{"formula": "CoAl5", "sg": "I4/mcm", "case": "hydrogen at an interstitial site (H_i)", "xc": "DFT-r2SCAN", "binding energy of one added H atom [eV]": -0.41, "volume that one added H atom takes up [Å³]": 1.8, "change of the cell's net moment with one H atom added [μB]": 0.00}
{"formula": "Sc11Ga20ReO48", "sg": "F222", "xc": "DFT-r2SCAN", "calculated band gap [eV]": 1.25}